Computed values

| crystal | space group | functional | remark | magnetization M [Bohr magnetons per atom] |
|---|---|---|---|---|
| silver iodide (AgI) | R3m, rhombohedral | DFT (r2SCAN) | - | 0.00 |
| Mg6NiSi2 | P-62m | DFT (PBE) | - | 0.00 |
| AlSbO4 | I41md | DFT (r2SCAN) | - | 0.00 |
| manganese tin hydride (Mn3SnH) | Pm-3m, cubic | DFT (r2SCAN) | - | 0.00 |
| lithium silver chromium oxide (Li3AgCr2O8) | C2, monoclinic | DFT (r2SCAN) | - | 0.00 |
| Pr2MgPd4Ag2 intermetallic | C2/m, monoclinic | DFT (r2SCAN) | 4f moments left out | 0.00 |
| 1T-tantalum disulfide | - | vdW-DF3-opt2 | - | 0.00 |
| HfSeI2 | C2/m, monoclinic | DFT (PBE) | - | 0.00 |